Calculated properties

Sc2VGaC in P4/mmm by r2SCAN meta-GGA → Bader partial charge averaged over Sc sites 1.56 e, Bader partial charge averaged over V sites 0.81 e, Bader partial charge averaged over Ga sites -1.71 e, Bader partial charge averaged over C sites -2.23 e